Simulation summary

Crystal  Symmetry  Functional  Remark  Result
TlCuTe  Pnma, #62  r2SCAN+rVV10  without LO-TO splitting  highest Γ-point phonon frequency 146 1/cm
CrTh2TiN6  R3, #146  r2SCAN  -  static dielectric constant ε0 74.1
ordered SnTe0.5Se0.5  P21/m, #11  r2SCAN+rVV10  -  cell volume per atom 29.9 Å^3/atom
CaMgAl4  F-43m, #216  r2SCAN  -  mass density 2.39 g/cm3; E_hull (compound itself excluded from the hull) 25 meV/atom; crystal binding energy relative to isolated atoms 3.19 eV per atom; DOS(EF) 0.41 per eV per atom
YRh2B2C  I4/mmm, #139  r2SCAN  -  lowest optical phonon frequency at Γ 105 1/cm; highest zone-centre vibrational wavenumber excluding the longitudinal-optical (LO) shift 1270 1/cm
Hg3SbS4Cl  P63mc, #186  r2SCAN  -  mean refractive index change per unit pressure 81.18 10⁻³ per GPa; max. stress optical coefficient (SOC) 41.01 per TPa; highest AO figure of merit for longitudinal acoustic waves 729.72 10⁻¹⁵ s³/kg; maximum Brillouin figure of merit n⁷p²/(ρv) 2543.3 10⁻⁹ m² s/kg
Cd7In2Te10  C2, #5  r2SCAN+rVV10  -  electron effective mass m* 0.13 m_0
TiTaAl6  P4/mmm, #123  r2SCAN  -  cell volume per atom 15.7 Å^3/atom